Ni13Co3 (Amm2, no. 38) by r2SCAN meta-GGA => G-modulus 86 GPa, Young's modulus 229 GPa
Al2CuIr (Cmme, no. 67) by r2SCAN meta-GGA => G-modulus 106 GPa, Young's modulus 270 GPa
Pb3Ca2O8 (C2/m, no. 12) by r2SCAN meta-GGA => G-modulus 38 GPa, Young's modulus 101 GPa
MgCd3Te4 (I-42m) by r2SCAN meta-GGA => G-modulus 14 GPa, Young's modulus 37 GPa
KNi2In9 (P6/mmm) by DFT (PBEsol) => G-modulus 23 GPa, Young's modulus 61 GPa
Zr4MgC3 (R-3m, no. 166) by r2SCAN meta-GGA => G-modulus 84 GPa, Young's modulus 205 GPa
Mn3PdS6 (C2/m) by r2SCAN meta-GGA => G-modulus 26 GPa, Young's modulus 69 GPa
Nb4ZnLi2O12 (P1, no. 1) by r2SCAN meta-GGA => G-modulus 65 GPa, Young's modulus 165 GPa
Ga5Co3Sc2 (Ibam, no. 72) by r2SCAN meta-GGA => G-modulus 61 GPa, Young's modulus 158 GPa
alpha-Al2O3 (R-3c) by r2SCAN meta-GGA => G-modulus 165 GPa, Young's modulus 407 GPa [observed: shear modulus 162 GPa (isotropic average), Young's modulus 390 GPa (99% Al2O3 ceramic)]
AlAuY2 (Fm-3m, no. 225) by r2SCAN meta-GGA => G-modulus 31 GPa, Young's modulus 82 GPa
Al4CdSb4S (I-4, no. 82) by r2SCAN meta-GGA => G-modulus 28 GPa, Young's modulus 72 GPa